Computed values

HSE03 predicts that the (010) facet of ordered Ga0.2Al0.8P0.4Sb0.6 in Cm (6.2 Å slab) has a calculated band gap of 0.57 eV.
r²SCAN predicts that a sheet of Hf2ZrS2Se4 has a lattice constant a of 3.746 Å, a lattice constant b of 19.45 Å and a height between the outermost atoms of 3.174 Å.
optB86b-vdW gives a (10-10)-oriented slab of intermetallic Ca2Ag (≈7-Å-thick layer) a density of states within about 0.2 eV of the Fermi level of 0.904 states/eV per atom.
r2SCAN+rVV10 predicts that the (100) facet of Si2C in I-4m2 (4.9 Å slab) has a density of states within about 0.2 eV of the Fermi level of 0.272 states/eV per atom.
PBEsol+D3(BJ) gives a neutral missing H atom (3-fold site) in CsPH in P1 (pure-element reservoirs, 36-atom supercell) (remark: doubtful: it includes the strain energy of another functional's geometry) a defect formation energy of 0.77 eV.
DFT-LDA gives the (010) facet of intermetallic Y3Sn7 in Cmmm (13.1 Å slab) (remark: doubtful: it includes the strain energy of another functional's geometry) a surface energy of 1.25 J/m².
HSE gives the (001) facet of zirconium tantalum oxide (ZrTaO4) in P2_1/c (10.5 Å slab) an ionization potential of 4.29 eV.
r2SCAN-L gives neutral H in an interstitial position in silver copper tin telluride (AgCuSnTe3) in P2_1/m (pure-element reservoirs, 24-atom supercell) (remark: doubtful: it includes the strain energy of another functional's geometry) a defect formation energy of 0.39 eV.
GGA-PBEsol gives P incorporated on the O sublattice (site 1 of 3) in γ-Ti3O5 in C2/c (site fraction 1/20) a substitution energy of 5.81 eV.
PET-OMat-S (machine-learned potential) predicts that Y4SnSbS2 in P2/m has a bulk modulus of 67 GPa.
M06-2X predicts that ordered Mg0.2Hg0.8S0.8Se0.2 in Imm2 has a calculated band gap of 2.98 eV.
HSE gives intermetallic Ti5Ru6Zn in Immm a density of states within about 0.4 eV of the Fermi level of 0.377 states/eV per atom.
GGA-PBEsol gives strontium indium phosphide (SrInP) in P4/nmm a lattice constant a of 4.281 Å, a lattice constant c of 9.121 Å, a density of 4.638 g/cm³, a mean distance to the nearest neighbour of 2.648 Å and a mean distance from Sr to its 5 nearest neighbours of 3.027 Å.
r²SCAN gives the (001) facet of intermetallic W2Cr in Cmcm (8.7 Å slab) a work function of 4.86 eV.
GGA-PBEsol predicts that intermetallic LaGa in Cmcm has a volume of 24.3 Å³ per atom.
SevenNet-l3i5 (machine-learned potential) gives the (100) surface of WCrB2 in I41md (6.0 Å film) a surface energy of 3.33 J/m².
r2SCAN+D3(BJ) predicts that a neutral missing Se atom (next to 6 Sr) in strontium bismuth selenide (Sr3Bi2Se6) in R-3m (pure-element reservoirs, 33-atom supercell) has a defect formation energy of 5.18 eV.
HSE03 predicts that neutral He in an interstitial position in chromium nitride (Cr3N) in P312 (24-atom simulation cell) has a density of states within about 0.4 eV of the Fermi level of 0.572 states/eV per atom.
r2SCAN+rVV10 predicts that ruthenium palladium platinum oxide (RuPdPtO6) in P312 has a calculated band gap of 0.00 eV.
SevenNet-l3i5+D3(BJ) (machine-learned potential) gives ordered Ca3Sn0.5Si0.25Ge0.25O in Pmm2 an energy of formation of -1.68 eV per atom.
v2-sregTM gives Ag substituting for Au (3-fold site) in Y3Au4Si4 in Immm (12.5% Ag) a density of states within about 0.4 eV of the Fermi level of 0.383 states/eV per atom.
r²SCAN gives Nb substituting for Sc in Sc2Zn3In3 in Pmmm (1 in 8) a density of states within about 0.4 eV of the Fermi level of 0.391 states/eV per atom.
r²SCAN gives the (0001) facet of intermetallic Ti2TaMo2 in R-3m (9.2 Å slab) a work function of 3.61 eV.
r²SCAN gives Cu incorporated on the Pd sublattice in palladium phosphide (Pd2P) in Fm-3m (site fraction 1/16) a substitution energy of 0.54 eV.
optPBE-vdW gives Si incorporated on the Ga sublattice (site 1 of 5) in intermetallic SrZn3Ga9 in C2/m (Si doping level: 5.56%) a density of states within about 0.4 eV of the Fermi level of 0.342 states/eV per atom.
r2SCAN+D3(BJ) gives an atomically thin sheet of SnAsSe3 in R3m (1-layer-thick film) a density of states within about 0.2 eV of the Fermi level of 0.501 states/eV per atom.
DFT-LDA gives tantalum tungsten molybdenum nitride (TaW3Mo2N6) in P3m1 a density of states within about 0.4 eV of the Fermi level of 0.665 states/eV per atom.
HSE gives SrCaNi4F12 in C2/m a largest spin moment on one atom of 1.788 μB and a median energy of the optical transitions of 17.48 eV.
r²SCAN predicts that the (100) surface of SrLa4Pt4 in I4/m (4.8 Å film) has a work function of 2.95 eV.
r²SCAN predicts that the (001) facet of cesium sodium zinc sulfide (CsNaZnS2) in C2/c (8.2 Å slab) has a surface energy of 0.37 J/m².
TM predicts that the (110) facet of niobium molybdenum chromium carbide (NbMoCr2C2) in P4mm (4.3 Å slab) has a density of states within about 0.2 eV of the Fermi level of 0.731 states/eV per atom.
r2SCAN-L gives the (11-20) facet of tantalum tin selenide (TaSnSe2) in P-6m2 (8.5 Å slab) a calculated band gap of 0.00 eV.